Computed values

With scalar-relativistic Hartree-Fock, we obtain for a pair of neutral C and Ir atoms in vacuum (lowest electronic state found, relative to the separate atoms) (remark: not checked against measurements; lacks spin-orbit coupling, which matters here) an E_int at R = 0.8 Å of 125.8 eV, an E_int at R = 0.9 Å of 69.95 eV, an E_int at R = 1 Å of 38.15 eV, an E_int at R = 1.1 Å of 19.80 eV, an E_int at R = 1.2 Å of 9.199 eV and an E_int at R = 1.3 Å of 3.206 eV.
Calculations on NH3 at the β-Si3N4(0001) surface with Cl and NH densities of 6.0 and 6.0 per nm² (coverage 0.67 per nm², intact) with r2SCAN+rVV10 yield a d_min(N_ads···Cl_surf), nonbonded of 3.29 Å and a largest change in N-H bond length on adsorption of 0.001 Å.
Calculations on a defect pair of a substitutional Ge dopant and a vacancy in diamond cubic silicon (charge 0) with DFT (r2SCAN) (remark: such values missed their lab check; the ground state's spin is unsure; one k-point can split like atoms by about 0.3 eV; the frozen core may make Si's shifts 10 to 20% too large) yield an initial-state ΔEB(Si 2p), defective minus perfect crystal, for a single atom 4.0 Å from the defect centre (lower signed value of 2 site types there) of -0.13 eV, a silicon 2p initial-state chemical shift in binding energy, referenced to the perfect lattice and averaged over the 2 atoms in the higher-valued of 2 distinct sets lying 4.0 Å from the centre of the defect of -0.06 eV, an initial-state ΔEB(Si 2p), defective minus perfect crystal, for a single atom 4.1 Å from the defect centre (lower signed value of 2 site types there) of -0.13 eV, an initial-state Si 2p core-level binding energy shift relative to the pristine crystal for an atom 4.1 Å from the defect center (higher value of 2 inequivalent site types at that distance) of -0.05 eV, a Si 2p binding energy shift relative to defect-free bulk in the initial-state approximation (single atom 4.4 Å from the defect centre) of 0.21 eV and a Si 2p binding energy shift relative to defect-free bulk in the initial-state approximation (single atom 4.8 Å from the defect centre) of -0.05 eV.
Calculations on dissociation of adsorbed SiHCH3 into SiCH3* and H* on Si-terminated NiSi2(111) with rev-vdW-DF2 (remark: this method missed its lab check) yield a forward activation barrier from the adsorbed reactant of 0.41 eV.
With LAK on r2SCAN geometries, we obtain for an O atom (neighbours Zn at 1.98 Å (which has 4 O), Zn at 1.98 Å (4 O), In at 2.05 Å (4 O); 2.66 Å from the defect) at interstitial H (charge -1; as H on metal; nearest metals Ga at 1.6 Å, In at 2.3 Å, Zn at 2.7 Å, Ga at 3.0 Å and Ga at 3.0 Å) in reduced-density amorphous InGaZnO4 (ρ = 4.75 g cm⁻³) (remark: such values missed their lab check; a learned potential made the glass; usually not the lowest form at this charge; includes a lasting rearrangement of the glass) a C_Q (e²qQ/h) of ¹⁷O of 3.83 MHz and an EFG asymmetry parameter η of 0.51.
Calculations on Al adatom on free-standing 1H-WSe2 monolayer with a WSe_3 vacancy cut from the upper face, one W removed with three of its Se neighbours with rev-vdW-DF2 on r2SCAN+rVV10 geometries (remark: not checked against measurements; leaving the opening costs more) yield a penetration barrier through the sheet from the most stable site of 1.50 eV.
With RPBE on rescaled r2SCAN geometries, we obtain for one additional H atom incorporated in an amorphous Ti37Al27C36 matrix (mean over cells, without zero-point energy) (remark: not checked against measurements; for H in metallic glasses such barriers are mostly above the measured ones; a learned potential made the glass) an Ea,perm (per atom, vs. H2 gas) of 0.67 eV and an activation barrier for diffusion of 0.93 eV.
Calculations on the reaction Hf-O + H2 → Hf-H + H-O of one molecule with one Hf-O bond in amorphous HfSiO4 network (at one 2.07 Å bond picked as typical, with the attacked Hf bonded to 6 O, and the leaving O to 1 Si and 2 Hf at angles of 100° and 141° to the bond) with PBE0-D3(BJ) on r2SCAN+rVV10 geometries (remark: a learned potential made the glass; the attacked bond doesn't fully break) yield a theoretical transition-state band gap at Γ of 4.72 eV and a theoretical Γ-point electronic gap of the cell in the reaction's final state of 5.60 eV.
Calculations on the gas-phase dissociation ZnMe2(PH3) → ZnMe2 + PH3 with ωB97M-V//ωB97X-D3(BJ) (remark: not checked against measurements) yield a BDE(0 K) of 0.04 eV.
Calculations on an O atom (bonded to 2 Al at 1.71 to 1.76 Å with an angle of 128°; 3.6 Å from the defect's centre; 3.6 Å into the amorphous Al2O3 from the interface) at an O vacancy (charge -2; 4.4 Å into the amorphous Al2O3 from the interface) in a stack of amorphous Al2O3 film on amorphous SiO2 with HSE06 ΔSCF (remark: atoms' shifts narrowly missed their lab check; one small model of the interface; includes a wider rearrangement of the stack) yield a defect-induced shift in the O 1s binding energy of the same atom of -2.47 eV.
With hybrid DFT (HSE06), we obtain for the self-trapped-hole peroxide state (q = +2) in a-In-Ga-Zn-O with In:Ga:Zn = 3:1:1 (on atoms within a few Å of an O site at the top of the valence band, originally bonded to Zn at 1.88 Å, Zn at 1.97 Å, In at 2.09 Å) (remark: a learned potential made the glass; not checked against measurements, and a related check on crystals missed; a single hole may be bound too weakly; one site in one model) a correlation energy U including structural relaxation of -0.55 eV.
With transition-state theory on RPBE with r2SCAN+rVV10's prefactor, we obtain for an adsorbed Mo monomer on Ru(0001) stretched biaxially by 1.5% (remark: not checked against measurements) a rate constant k_hop(25 °C) per path, easiest direction of 1600 s⁻¹, a rate constant k_hop(100 °C) per path, easiest direction of 120000 s⁻¹, a rate constant k_hop(250 °C) per path, easiest direction of 1.5e+07 s⁻¹ and a rate constant k_hop(400 °C) per path, easiest direction of 2.3e+08 s⁻¹.
Calculations on the aqueous conversion of [In(C2H4NO2)(H2O)4]²⁺ (octahedral, singlet, ligand bound by 1 O on N and 1 carbonyl O, protonated at amide N) to [In(C2H4NO2)(H2O)6]²⁺ (dodecahedral, singlet, ligand bound by 1 O on N and 1 carbonyl O, protonated at amide N) (balanced by liquid water; ligand, in any protonation state: acetohydroxamate) with LC-ωPBE-D3(BJ)/SMD//B3LYP-D4 with no outer waters (remark: not checked against measurements) yield a ΔG⦵ at 25 °C of 39.4 kJ mol⁻¹.
Calculations on slip by 1/3[-12-10] on (10-10) in cadmium sulfide (CdS) [P63mc, no. 186] (between atomic planes 2.40 Å apart) with DFT (r2SCAN) (remark: not checked against measurements) yield a γ_usf with in-plane atomic positions held fixed and relaxation along the plane normal of 566 mJ/m², a u_max/u_slip on the γ-line, with relaxation only perpendicular to the slip plane of 0.5 and a maximum restoring stress, relaxation along the plane normal only of 4.59 GPa.
Calculations on CF2 adsorbed on α-cristobalite SiO2(101) with 4.9 F per nm² (coverage 0.61 per nm², intact) with r2SCAN+rVV10 (remark: at best metastable, as a reacted form is lower in r2SCAN+rVV10) yield a d_min(C_ads···F_surf), nonbonded of 2.96 Å and a largest change in C-F bond length on adsorption of -0.005 Å.
With LAK on r2SCAN geometries, we obtain for In2O3 (Ia-3) with Nb on 6.25% of the In sites (1.9×10²¹ cm⁻³) (periodic array of neutral dopants, site beside 6 O, at the undoped r2SCAN lattice, site symmetry 2, no spin-orbit coupling) (remark: not checked against measurements; another form is close in energy, and other methods may prefer it) a mean energy of the second-lowest majority-spin Nb d level in the conduction band (above the valence band edge) of 4.67 eV, a bottom of the second-lowest majority-spin Nb d level in the conduction band (above the valence band edge) of 4.17 eV, a top of the second-lowest majority-spin Nb d level in the conduction band (above the valence band edge) of 5.39 eV, a filling of the second-lowest majority-spin Nb d level in the conduction band of 0.0 % and a share on Nb of the second-lowest majority-spin Nb d level in the conduction band of 58 %.
Calculations on a substitutional Pd dopant in germanium-I with DD-RSH-CAM (remark: an unsure finite-size correction; this method missed its lab check on levels) yield a ZPL position for hole capture by a center of charge -1 of 0.46 eV, a lattice reorganization energy λ (h⁺ capture, initial q = -1) of 0.17 eV, a mean energy of the phonons coupled to hole capture by a centre of charge -1 of 22 meV, a Huang–Rhys factor S (lower bound, hole capture, q = -1) of 7.5, a classical barrier height Eb for nonradiative h⁺ capture at q = -1 of 0.13 eV and an emission maximum assuming radiative hole capture by a center of charge -1 of 0.29 eV.
Calculations on F at the asymmetric 60° grain boundary (-9 3 4)/(-5 -1 20) in C11b MoSi2 (lowest arrangement found, 3.32 solute atoms per nm²) with DFT (PBEsol) (remark: not checked against measurements; the solute changed the boundary's structure; a lower structure may exist) yield a mean segregation energy E_seg per solute atom referenced to the lowest-energy site in bulk MoSi2 (negative = favorable) of -4.48 eV.
With r2SCAN+rVV10, we obtain for Sm-substituted m-phase Hf0.5Zr0.5O2 (P21/c) with a Sm cation fraction of 18.8% and a compensating O-vacancy fraction of 4.69% (stress-free, one quasi-random Hf13Zr13Sm6O61 cell) an average Bader charge per Sm atom of 2.19 e, an average Bader charge per Hf atom of 2.72 e, an average Bader charge per Zr atom of 2.66 e and an average Bader charge per O atom of -1.36 e.
Calculations on a defect pair of a S-for-O substitution and an O vacancy in polar orthorhombic hafnium oxide [Pca21, no. 29] (in the lowest form on its migration path) with hybrid DFT (HSE06) (remark: a rival form or path lies close; not checked against measurements) yield a V_rel (q = +2, EF = VBM) of 13.0 Å^3 and a charge-state +2 relaxation volume, Fermi level pinned to the conduction band edge of 15.8 Å^3.
With LAK + Landauer transport, we obtain for the fcc Cu(111) / Mo-terminated W5Si3-type Mo5Si3(110) junction (listed from the bottom up, matched at 12:2 surface cells, strained by up to 1.9%, close-packed rows parallel) (remark: the same calculation in r2SCAN missed its lab check on sharp joins of pure metals; an idealized interface) a resistance-area product of 2.19 fΩ m², a mean probability of electron backscattering into the lower Cu for incidence from that side of 75.8 %, a ⟨R⟩ from the top Mo5Si3 side of 42.6 % and a Landauer conductance per unit area of 0.2701 ×10¹⁵ S/m².
Calculations on a single Rh adatom at an A-type step on Rh(111) with Ru in every other edge site with transition-state theory on RPBE with PBEsol's prefactor (remark: the same calculation in r2SCAN+rVV10 missed its lab check on barriers; the slab's magnetism may be an artefact; the added element's arrangement is assumed) yield a hop frequency per pathway on the terrace at 25 °C of 2.3e+08 s⁻¹, a hop frequency per pathway on the terrace at 100 °C of 1.5e+09 s⁻¹, a hop frequency per pathway on the terrace at 250 °C of 1.3e+10 s⁻¹ and a hop frequency per pathway on the terrace at 400 °C of 4.2e+10 s⁻¹.
Calculations on interstitial H in wurtzite BeO [P63mc] (charge +1, C3v symmetry) with DFT (r2SCAN) yield a length of the defect's H-O bond of 0.957 Å, a d(H···O) from the defect H to the closest acceptor it faces of 2.137 Å and a net spin magnetic moment of 0 μB.
Calculations on SiHF2* → SiF2* + H* on Ir(211) with rev-vdW-DF2 (remark: the saddle is mainly another motion than the bond's breaking) yield a stretched Si-H bond length in the TS geometry (bond breaking) of 1.50 Å, a TS imaginary mode frequency with a frozen slab (absolute value) of 36 cm-1, a total net Bader charge of the adsorbed species in the TS geometry of 0.38 e and a ZPE correction to the forward barrier of -0.01 eV.